Simulation summary

With B2GP-PLYP-D3(BJ)//ωB97X-D3(BJ), we obtain for the gas-phase ion-pair formation e⁻ + ZnMe(NiPr2) → Zn(NiPr2)⁺ + CH3⁻ + e⁻ (remark: not checked against measurements; a ground state's spin is unsure) a 0 K thermochemical threshold energy of 10.20 eV.

Calculations on the gas-phase dissociative ionization e⁻ + C5Me5H → C9H13⁺ (SMILES CC1=C(C)C(C)=C(C)[CH]1) + CH3 + 2 e⁻ (parent molecule: pentamethylcyclopentadiene) with B2GP-PLYP-D3(BJ)//ωB97X-D3(BJ) (remark: this method's mean absolute error is over its lab check's limit; a ground state's spin is unsure) yield a 0 K thermochemical threshold energy of 9.85 eV.

Calculations on I-atom loss on electron ionization of gaseous PtI$_2$ (products: PtI⁺ + I + 2 e⁻) with ωB97M-V//ωB97X-D3(BJ) (remark: not checked against measurements; unsure, as CCSD(T) disagrees; includes a large, rough spin-orbit shift) yield a 0 K thermochemical threshold energy of 10.95 eV.

Calculations on the gas-phase dissociative ionization e⁻ + RhFCl2 → RhFCl⁺ + Cl + 2 e⁻ with ωB97M-V//ωB97X-D3(BJ) (remark: not checked against measurements; a ground state's spin is unsure) yield a 0 K thermochemical threshold energy of 12.46 eV.

Calculations on dissociative electron capture by gaseous GeCl$_2$I$_2$ to give GeCl$_2$I⁻ and atomic iodine with PBE0-D3(BJ)//ωB97X-D3(BJ) (remark: not checked against measurements) yield a 0 K thermochemical threshold energy of -1.30 eV.

Calculations on the gas-phase dissociative electron attachment e⁻ + Bi(OMe)2 → Bi(OMe) + OCH3⁻ with PBE0-D3(BJ)//ωB97X-D3(BJ) (remark: not checked against measurements) yield a 0 K thermochemical threshold energy of 0.69 eV.

Calculations on dissociative electron capture by gaseous SiF$_3$I to give SiF$_2$I⁻ and atomic fluorine with r2SCAN-D4//ωB97X-D3(BJ) (remark: not checked against measurements) yield a 0 K thermochemical threshold energy of 3.89 eV.

Calculations on the gas-phase dissociative electron attachment e⁻ + Si(NH2)(NMe2)3 → Si(NH2)(NMe2)2 + NMe2⁻ with B2GP-PLYP-D3(BJ)//ωB97X-D3(BJ) (remark: not checked against measurements) yield a 0 K thermochemical threshold energy of 3.75 eV.

Calculations on dissociative electron attachment to gas-phase WOCl$_2$ yielding Cl⁻ and WOCl with PBE0-D3(BJ)//ωB97X-D3(BJ) (remark: not checked against measurements; a ground state's spin is unsure) yield a 0 K thermochemical threshold energy of 1.12 eV.

With r2SCAN-D4//ωB97X-D3(BJ), we obtain for the gas-phase ion-pair formation e⁻ + PH2(NH2) → PH(NH2)⁺ + H⁻ + e⁻ (remark: not checked against measurements) a 0 K thermochemical threshold energy of 9.91 eV.

With CCSD(T)//ωB97X-D3(BJ), we obtain for the ionizing electron–Al(NH$_2$)$_3$ collision producing Al(NH$_2$)$_2$ + NH$_2$⁺ + 2e in the gas phase (remark: not checked against measurements) a 0 K thermochemical threshold energy of 15.73 eV.

With ωB97M-V//ωB97X-D3(BJ), we obtain for the gas-phase dissociative electron attachment e⁻ + GaH(OtBu) → Ga(OtBu) + H⁻ (remark: not checked against measurements) a 0 K thermochemical threshold energy of 0.24 eV.

Calculations on the gas-phase dissociative ionization e⁻ + TaF5(thf) → TaF5 + THF⁺ + 2 e⁻ (thf: tetrahydrofuran) with r2SCAN-D4//ωB97X-D3(BJ) (remark: not checked against measurements) yield a 0 K thermochemical threshold energy of 10.17 eV.

With PBE0-D3(BJ)//ωB97X-D3(BJ), we obtain for the gas-phase ion-pair formation e⁻ + Ti(OH)4 → Ti(OH)3⁺ + OH⁻ + e⁻ (remark: not checked against measurements) a 0 K thermochemical threshold energy of 10.15 eV.

Calculations on the gas-phase ion-pair formation e⁻ + POI2 → POI⁺ + I⁻ + e⁻ with ωB97M-V//ωB97X-D3(BJ) (remark: not checked against measurements) yield a 0 K thermochemical threshold energy of 7.09 eV.

With ωB97M-V//ωB97X-D3(BJ), we obtain for the gas-phase dissociative ionization e⁻ + ZnCl2(CO) → ZnCl(CO)⁺ + Cl + 2 e⁻ (remark: not checked against measurements) a 0 K thermochemical threshold energy of 11.62 eV.

With PBE0-D3(BJ)//ωB97X-D3(BJ), we obtain for the gas-phase dissociative ionization e⁻ + MoCpCl(CO)2 → MoCl(CO)2 + Cp⁺ + 2 e⁻ (remark: not checked against measurements; a ground state's spin is unsure) a 0 K thermochemical threshold energy of 12.16 eV.

Calculations on dissociative electron attachment to gas-phase AlFBr$_2$ yielding Br⁻ and AlFBr with CCSD(T)//ωB97X-D3(BJ) (remark: not checked against measurements) yield a 0 K thermochemical threshold energy of 0.98 eV.

Calculations on the gas-phase dissociative electron attachment e⁻ + Si(OMe)3(O2CH) → Si(OMe)3 + O2CH⁻ with ωB97M-V//ωB97X-D3(BJ) (remark: not checked against measurements) yield a 0 K thermochemical threshold energy of 2.12 eV.

With B2GP-PLYP-D3(BJ)//ωB97X-D3(BJ), we obtain for the gas-phase dissociative ionization e⁻ + SiMe2(OH)2 → SiMe(OH)2⁺ + CH3 + 2 e⁻ (remark: not checked against measurements) a 0 K thermochemical threshold energy of 10.24 eV.

With ωB97M-V//ωB97X-D3(BJ), we obtain for the dissociative (e,2e) reaction of gas-phase MoClI leading to neutral MoI and the Cl⁺ ion (remark: not checked against measurements) a 0 K thermochemical threshold energy of 16.82 eV.

Calculations on the gas-phase dissociative electron attachment e⁻ + ReO3Br → ReO2Br⁻ + O with CCSD(T)//ωB97X-D3(BJ) (remark: not checked against measurements; a large triples correction) yield a 0 K thermochemical threshold energy of 3.48 eV.

Calculations on TiI(g) + e⁻ → Ti⁻(g) + I(g) with r2SCAN-D4//ωB97X-D3(BJ) (remark: not checked against measurements; includes a large, rough spin-orbit shift) yield a 0 K thermochemical threshold energy of 2.92 eV.

With ωB97M-V//ωB97X-D3(BJ), we obtain for the gas-phase dissociative ionization e⁻ + Nb(NH2)5 → Nb(NH2)4⁺ + NH2 + 2 e⁻ (remark: not checked against measurements) a 0 K thermochemical threshold energy of 8.40 eV.

With B2GP-PLYP-D3(BJ)//ωB97X-D3(BJ), we obtain for the gas-phase dissociative ionization e⁻ + SiMe(SH) → SiMe⁺ + SH + 2 e⁻ (remark: not checked against measurements) a 0 K thermochemical threshold energy of 10.70 eV.

With PBE0-D3(BJ)//ωB97X-D3(BJ), we obtain for dissociative electron attachment to gas-phase TaOCl$_3$ yielding O⁻ and TaCl$_3$ (remark: not checked against measurements; a ground state's spin is unsure) a 0 K thermochemical threshold energy of 6.63 eV.

Calculations on the gas-phase dissociative electron attachment e⁻ + MnI(CO)4 → MnI(CO)3⁻ + CO with PBE0-D3(BJ)//ωB97X-D3(BJ) (remark: not checked against measurements; the double hybrid and the other functionals disagree) yield a 0 K thermochemical threshold energy of -1.02 eV.

Calculations on the gas-phase dissociative ionization e⁻ + ZrCl4(NHMe2) → ZrCl3(NHMe2)⁺ + Cl + 2 e⁻ with B2GP-PLYP-D3(BJ)//ωB97X-D3(BJ) (remark: not checked against measurements) yield a 0 K thermochemical threshold energy of 10.64 eV.

Calculations on the electron-induced heterolytic cleavage MoH$_2$Cl → MoH$_2$⁺ + Cl⁻ with isomerization of the cation in the gas phase with CCSD(T)//ωB97X-D3(BJ) (remark: not checked against measurements) yield a 0 K thermochemical threshold energy of 7.40 eV.

Calculations on the gas-phase dissociative electron attachment e⁻ + TiCp(NMe2) → Ti(NMe2) + Cp⁻ with r2SCAN-D4//ωB97X-D3(BJ) (remark: not checked against measurements; a ground state's spin is unsure) yield a 0 K thermochemical threshold energy of 2.51 eV.

With ωB97M-V//ωB97X-D3(BJ), we obtain for the dissociative (e,2e) reaction of gas-phase CH$_2$Cl$_2$ leading to neutral CHCl$_2$ and the H⁺ ion a 0 K thermochemical threshold energy of 17.50 eV.

With B2GP-PLYP-D3(BJ)//ωB97X-D3(BJ), we obtain for dissociative electron capture by gaseous VS$_2$ to give VS⁻ and atomic sulfur (remark: not checked against measurements; spin-contaminated; a ground state's spin is unsure) a 0 K thermochemical threshold energy of 3.00 eV.